Simulation summary

- β-quartz SiO2, -3.6% equibiaxial strain in (11-20): PBEsol (remark: doubtful) hole effective mass (harmonic mean over directions) 2.491 m_e
- Cr2O3 [R-3c], -1% biaxial strain in the (10-10) plane: r²SCAN (remark: doubtful) hole effective mass (harmonic mean over directions) 2.885 m_e